Computed values

Calculations on rubidium hexaboride (RbB6) (space group Pm-3m) with the RPA on the rivals' mixture (on r2SCAN's orbitals) yield a ΔE_RPA relative to the competing phase mixture of 8 meV atom⁻¹.